{"formula": "substitutional Pd on the W site in amorphous W4N", "case": "avg. over sites", "xc": "r2SCAN meta-GGA", "remark": "not checked against measurements; a learned potential made the glass; sites were chosen for an easy hop of the host's atom", "migration barrier into a neighboring W vacancy [eV]": 0.51}
{"formula": "TaF5 adsorbed at the bare (-111) face of monoclinic HfO2", "case": "undissociated, 0.76 molecules/nm²", "xc": "RPBE-D3//r2SCAN+rVV10", "remark": "not checked against measurements; counts from the monomer, though the vapour can be largely dimers; at best metastable, as a reacted form is lower in r2SCAN+rVV10", "adsorption energy (negative if bound) [eV]": -2.62}
{"formula": "fluorite CaF2", "case": "Sn diffusing interstitially, path: the lowest for long-range travel, charge 0", "xc": "r2SCAN meta-GGA", "remark": "depends on the cell's size; a rival form or path lies close; it may have changed its form; not checked against measurements", "activation energy for migration under hydrostatic strain, volume change +1.5% [eV]": 1.100, "activation energy for migration in the most favorable orientation, (001) biaxial strain of +2% [eV]": 0.927}
{"formula": "quartz-type GeO2", "case": "Ge monovacancy paired with interstitial H, charge -1, C1 symmetry, local vibrational mode: the 2nd highest of 5, a bend or wag of H across its bond to O", "xc": "HSE06 at r2SCAN's lattice", "harmonic vibrational frequency (72-site supercell, single k-point) [1/cm]": 1279}
{"formula": "water-induced Ge–O bond scission in aqueous Ge(OH)3-OGe(OH)3 (a molecular model of GeO2)", "case": "+4 explicit H2O, pure H2O, associative", "xc": "LC-ωPBE-D3(BJ)/SMD//B3LYP-D4", "remark": "this method missed its lab check", "Δ‡G at 25 °C (greatest increase from the reactants or any preceding local minimum) [kJ mol⁻¹]": 57.9, "log10 k (Eyring, per bond, k in s⁻¹, 25 °C, pure water)": 2.6}
{"formula": "HfZrO4", "sg": "Pc", "case": "Ga dopant on a Hf site paired with an Y dopant on a Zr site, polar orthorhombic phase, Hf and Zr in alternate (001) planes, charge -1, spin 1/2, about C1 symmetry, nucleus: Hf with 7 O at 2.03 to 2.29 Å, 2.29 Å from the atom with the most spin", "xc": "DD-PBE0 on HSE06 geometries", "remark": "this charge is never the stable one", "Voronoi atomic spin population ρ [electrons]": -0.012}
{"formula": "monoclinic Ga2O3", "case": "Ca dopant on a Ga site, octahedrally coordinated Ga site, q = -1", "xc": "r2SCAN + T-matrix", "remark": "not checked against measurements; the defect's scattering is probably a little low; a charged defect's resonance can depend on the cell's size", "ν_res, lowest resonant scattering frequency of phonons, sharp or broad, from phase shifts [THz]": 5.8}
{"formula": "Ru(0001) with no preadsorbed species", "case": "band of the bend of CH bonded to two C and Ru (the 6th highest in wavenumber of 7 such; 3 modes per cell) at the reacting site after the step RuCp2 → Ru(C5H5)* + C5H5*, computational cell 1.0 nm² in area", "xc": "DFT (PBEsol)", "remark": "not checked against measurements; the product may have lower forms", "IIR per cell (E ⊥ surface) [km/mol]": 0.2}